Calculated properties

tetragonal Pb3SnSeTe3 in P4/mmm, No. 123, +2% biaxial strain in the (001) plane
functional: r2SCAN
(001) out-of-plane strain: -0.176 %

Ti2FeIr2PdAl2 in P-4m2, -2% biaxial strain in the (001) plane
functional: r2SCAN
(001) out-of-plane strain: 3.010 %